the reaction Al(N(CH3)2)(CH3)2* → Al(CH3)2* + N(CH3)2* on Mo(110)
functional: harmonic transition-state theory on optB88-vdW//rev-vdW-DF2
remark: the same calculation in rev-vdW-DF2 missed its lab check on barriers
log10 k<sub>fwd</sub> (s⁻¹) at 200 °C: 7.9
log10 k<sub>fwd</sub> (s⁻¹) at 300 °C: 8.8
log10 k<sub>fwd</sub> (s⁻¹) at 400 °C: 9.3
log10 of the reverse rate constant in s⁻¹ at 300 °C, per site at unit coverages: 7.6
common logarithm of the reaction probability per molecule striking the surface from the gas at 300 °C: 0.0

decomposition of surface-bound Ta(CO)<sub>4</sub> to surface-bound Ta(CO)<sub>3</sub> and CO on aluminum-terminated Al<sub>3</sub>Ta(110)
functional: harmonic transition-state theory on r2SCAN+rVV10//rev-vdW-DF2
remark: the same calculation in rev-vdW-DF2 missed its lab check on barriers
log10 k<sub>fwd</sub> (s⁻¹) at 200 °C: 6.8
log10 k<sub>fwd</sub> (s⁻¹) at 300 °C: 7.9
log10 k<sub>fwd</sub> (s⁻¹) at 400 °C: 8.7
log10 of the reverse rate constant in s⁻¹ at 300 °C, per site at unit coverages: 9.7